Simulation summary

ScZrRu2 in P4/mmm
functional: MACE-MPA-0 (machine-learned potential)
bulk modulus: 158 GPa

tetragonal GaFeMg in I4mm
functional: HSE
remark: not the ground state; doubtful
bulk modulus: 57 GPa

cubic OsNbLiSi in F4̄3m
functional: N12
bulk modulus: 218 GPa

RbHgInF6 in P312
functional: SevenNet-0 (machine-learned potential)
bulk modulus: 21 GPa

trigonal InHgTlCl₆ in P312
functional: PET-MAD-S 1.6 (machine-learned potential)
bulk modulus: 17 GPa

In2GaAlSb4 in P-4m2
functional: PET-OMAD-S (machine-learned potential)
bulk modulus: 44 GPa

orthorhombic Zn₂HgTe₃ in C222₁
functional: PET-OMat-S (machine-learned potential)
bulk modulus: 39 GPa

orthorhombic Ag₂PS₃ in Imm2
functional: MACE-MPA-0 (machine-learned potential)
bulk modulus: 52 GPa

monoclinic Cd₂K₂STe₂ in C2/m
functional: GGA-PBEsol
bulk modulus: 19 GPa

rhombohedral W₄Ti in R3̄m
functional: EAM (force field)
bulk modulus: 239 GPa

tetragonal RuIrW₂ in I4/mmm
functional: MACE-MPA-0 (machine-learned potential)
bulk modulus: 313 GPa

GaAl4BP6 in Cm
functional: PET-MAD-S 1.6 (machine-learned potential)
bulk modulus: 89 GPa

rhombohedral Pb₅Mg₂S₄Se₃ in R3m
functional: PET-OMat-S (machine-learned potential)
bulk modulus: 51 GPa

orthorhombic AgYTeSe in Cmm2
functional: GGA-PBEsol
bulk modulus: 51 GPa

monoclinic PbSn₂O₆ in Cm
functional: GGA-PBEsol
bulk modulus: 110 GPa

tetragonal GaAgSrN in P4/nmm
functional: PET-MAD-S 1.6 (machine-learned potential)
bulk modulus: 71 GPa